DFT results

Within r2SCAN+rVV10 on rev-vdW-DF2 geometries, an ordered monolayer of the sulfonic acid C10H5F17O3S (R-SO3H → RSO3* + ½ H2, R = 1H,1H,2H,2H-perfluorodecyl) on pristine (111) facet of Cu (surface density 2.6 molecules per nm², 1 in each cell) (remark: this kind of calculation missed its lab check; such changes were mostly too negative) is found to have a change in work function on coating of -0.35 eV.

Within r2SCAN+rVV10 on rev-vdW-DF2 geometries, an ordered monolayer of the sulfonic acid C10H5F17O3S (R-SO3H → RSO3* + H*, R = 1H,1H,2H,2H-perfluorodecyl, H* on a surface anion) on Al2O3(0001) (α phase, clean surface) (surface density 2.56 molecules per nm², 1 in each cell) (remark: this kind of calculation missed its lab check; such changes were mostly too negative) is found to have a change in work function on coating (the step in the vacuum level, with no band bending) of 0.28 eV.

An ordered monolayer of the thiol C10H5F17S (R-SH → RS* + H*, R = 1H,1H,2H,2H-perfluorodecyl, H* on a surface anion) on bare monoclinic HfO2(-111) (2.29 molecules per nm², 1 per cell) was studied in r2SCAN+rVV10 on rev-vdW-DF2 geometries (remark: this kind of calculation missed its lab check; such changes were mostly too negative), where its change in work function on coating (the step in the vacuum level, with no band bending) equals -0.36 eV.

Within r2SCAN+rVV10 on rev-vdW-DF2 geometries, an ordered monolayer of the thiol C10H5F17S (R-SH → RS* + ½ H2, R = 1H,1H,2H,2H-perfluorodecyl) on pristine (110) facet of W (surface density 2.36 molecules per nm², 1 in each cell) (remark: this kind of calculation missed its lab check; such changes were mostly too negative) is found to have a change in work function on coating of -0.36 eV.

An ordered monolayer of the alkyne C20H38 (R-C≡CH → RCC* + ½ H2, R = octadecyl) on bare Mo(110) (4.09 molecules per nm², 2 per cell) was studied in rev-vdW-DF2 (remark: this kind of calculation missed its lab check; such changes were mostly too negative), where its change in work function on coating equals -0.89 eV.

An ordered monolayer of the amine C10H6F17N (R-NH2 → RNH2*, R = 1H,1H,2H,2H-perfluorodecyl) on adsorbate-free anatase TiO2(101) (surface density 3.45 molecules per nm², 2 in each cell) was studied in BEEF-vdW on rev-vdW-DF2 geometries (remark: this kind of calculation missed its lab check; such changes were mostly too negative), where its change in work function on coating (the step in the vacuum level, with no band bending) equals -0.94 eV.